Computed values

When ScAu2NiB (P4/mmm, no. 123) is calculated with HSE (remark: without LO-TO splitting), the highest phonon wavenumber at q = 0 (without LO–TO splitting) is 493 cm⁻¹.

We ran GGA-PBEsol on ordered Sn0.25Si0.75 (R3m, no. 160) (remark: without LO-TO splitting) and found that its highest phonon wavenumber at q = 0 (without LO–TO splitting) is 474 cm⁻¹.

We ran r²SCAN on pyrite-type SnO2 (Pa-3) (-0.5% uniaxial strain along [111]) (remark: without LO-TO splitting) and found that its highest phonon wavenumber at q = 0 (without LO–TO splitting) is 659 cm⁻¹. Experimentally, unstrained SnO2 (rutile, P42/mnm) has a highest zone-centre phonon of 782 cm⁻¹ (single crystal, B2g, Raman active).

When PdNiAuIn (Pmmm, no. 47) (-1% biaxial strain parallel to (001)) is calculated with HSE (remark: without LO-TO splitting), the highest phonon wavenumber at q = 0 (without LO–TO splitting) is 201 cm⁻¹.

We ran r²SCAN on AgAlSe2 (P3m1, no. 156) (+0.75% [1-100] uniaxial strain) (remark: without LO-TO splitting) and found that its highest phonon wavenumber at q = 0 (without LO–TO splitting) is 360 cm⁻¹.

When PCl3 (P63) (at 1.5 GPa) is calculated with r2SCAN+D3(BJ) (remark: without LO-TO splitting), the highest phonon wavenumber at q = 0 (without LO–TO splitting) is 501 cm⁻¹.

We ran AM05 on LiAg2Si (Fm-3m, no. 225) (lattice fixed to that of LiCu2Si) (remark: without LO-TO splitting) and found that its highest phonon wavenumber at q = 0 (without LO–TO splitting) is 518 cm⁻¹.

When RuCu2Ti (F-43m, no. 216) is calculated with GGA-PBEsol (remark: without LO-TO splitting), the highest phonon wavenumber at q = 0 (without LO–TO splitting) is 234 cm⁻¹.